Ba2PH in P21/c, no. 14 by r2SCAN+rVV10 shifted to the HSE06 gap → refractive index at long wavelengths 2.58, electronic permittivity 6.65, refractive index at 589 nm 3.16, birefringence at long wavelengths 0.080, birefringence at 589 nm 0.268, onset of direct absorption at 1 per μm 1.90 eV